{"formula": "VCoNiRh", "sg": "Pmmm", "case": "(010) surface, ending in NiRh over VCo", "xc": "r²SCAN", "work function [eV]": 4.51}
{"formula": "orthorhombic SrMgSi2 (001) surface", "sg": "Pnma", "case": "terminated by a half-occupied layer of Mg, with Mg and Si beneath", "xc": "r²SCAN", "work function [eV]": 3.69}
{"formula": "ScPd2In4", "sg": "P4/mmm", "case": "(101) surface, ending in In over In and 2 Pd", "xc": "r²SCAN", "work function [eV]": 4.16}
{"formula": "La4RuAu3", "sg": "Pm", "case": "(010) surface, ending in La2Au2 over La2RuAu", "xc": "r²SCAN", "work function [eV]": 3.10}
{"formula": "hexagonal NdZnSn (10-10) surface", "sg": "P6_3/mmc", "case": "terminated by a half-occupied layer of Nd, with ZnSn beneath", "xc": "r²SCAN", "work function [eV]": 3.09}
{"formula": "rhombohedral Ti3Bi2 (01-12) surface", "sg": "R-3m", "case": "Bi-terminated, with Ti beneath", "xc": "r²SCAN", "work function [eV]": 3.96}
{"formula": "hexagonal CaCuBi (0001) surface", "sg": "P6_3/mmc", "case": "terminated by a half-occupied layer of Ca, with CuBi beneath", "xc": "r²SCAN+rVV10", "work function [eV]": 1.79}
{"formula": "ScTaN2", "sg": "P63/mmc", "case": "(10-11) surface, ending in Ta over N and Sc", "xc": "r²SCAN", "work function [eV]": 3.46}
{"formula": "hexagonal Ta4Zn3 (0001) surface", "sg": "P6/mmm", "case": "Ta-terminated, with 2 Ta beneath", "xc": "r²SCAN", "work function [eV]": 3.97}
{"formula": "cubic La21Mn8Sn7C12 (100) surface", "sg": "Fm-3m", "case": "terminated by a half-occupied layer of C, with La5Sn5 beneath", "xc": "r²SCAN", "work function [eV]": 3.16}
{"formula": "tetragonal ZrGa (103) surface", "sg": "I4_1/amd", "case": "Zr-terminated, with Zr and 2 Ga beneath", "xc": "r²SCAN", "work function [eV]": 3.86}
{"formula": "monoclinic Ba5Ag2 (001) surface", "sg": "C2/c", "case": "BaAg-terminated, with Ba beneath", "xc": "r²SCAN", "work function [eV]": 2.44}
{"formula": "hexagonal LiSmGe (11-21) surface", "sg": "P-62m", "case": "Li-terminated, with Ge beneath", "xc": "r²SCAN", "work function [eV]": 3.08}
{"formula": "orthorhombic EuNi5As3 (010) surface", "sg": "Cmcm", "case": "terminated by a half-occupied layer of Ni, with 2 Ni and 3 As beneath", "xc": "r²SCAN", "work function [eV]": 4.34}
{"formula": "Sr2Ti2O5", "sg": "Imma", "case": "(010) surface, ending in O over Sr", "xc": "r²SCAN", "work function [eV]": 1.00}
{"formula": "Zr4GaC3", "sg": "P63/mmc", "case": "(0001) surface, ending in Ga over Zr", "xc": "r²SCAN", "work function [eV]": 4.50}
{"formula": "orthorhombic LaPdIn2 (001) surface", "sg": "Cmcm", "case": "terminated by a half-occupied layer of In, with In beneath", "xc": "r²SCAN", "work function [eV]": 4.25}
{"formula": "HoIr2", "sg": "Fd-3m", "case": "(111) surface, ending in Ho over 3 Ir", "xc": "r²SCAN", "work function [eV]": 2.18}
{"formula": "Ti2Pd2InBi", "sg": "I-42d", "case": "(211) surface, ending in half a plane of TiIn over Pd, TiBi and Pd", "xc": "r²SCAN", "work function [eV]": 3.95}
{"formula": "tetragonal Y5AgTe4 (101) surface", "sg": "I4/m", "case": "Te-terminated, with Y and Te beneath", "xc": "r²SCAN+rVV10", "work function [eV]": 3.90}
{"formula": "tetragonal BaPtGe3 (101) surface", "sg": "I4mm", "case": "Ge-terminated, with Ge and Pt beneath", "xc": "r²SCAN", "work function [eV]": 4.64}
{"formula": "YPdSn", "sg": "Pnma", "case": "(100) surface, ending in Y over PdSn", "xc": "r²SCAN", "work function [eV]": 2.71}
{"formula": "La2NiCuGe4", "sg": "Amm2", "case": "(001) surface, ending in La over Ge", "xc": "r²SCAN", "work function [eV]": 2.15}
{"formula": "cubic HfTaCr4 (111) surface", "sg": "F-43m", "case": "terminated by 3 Cr, with Ta beneath", "xc": "r²SCAN", "work function [eV]": 4.99}